{"compound": "trigonal Zn2SSe", "space_group": "P3m1, no. 156", "system": "+0.8% biaxial strain in the (0001) plane", "method": "SevenNet-0 (machine-learned potential)", "lowest ω_opt(Γ) (< 0 if imaginary) [cm^-1]": 67.85}
{"compound": "cubic ZnCd3O4", "space_group": "Pm-3m, no. 221", "method": "rSCAN", "remark": "doubtful: it includes the strain energy of another functional's geometry", "enthalpy of mixing ΔH_mix from the Fm-3m end members CdO and ZnO [meV atom⁻¹]": 81.31}
{"compound": "cubic OsSi", "space_group": "Pm-3m, no. 221", "method": "PBEsol", "bulk modulus B_0 [GPa]": 317}
{"compound": "hexagonal Be", "space_group": "P6_3/mmc, no. 194", "system": "at 5 GPa", "method": "LDA", "c-axis resistivity scaling figure of merit (ρ_0λ) [10⁻¹⁶ Ω m²]": 25.38}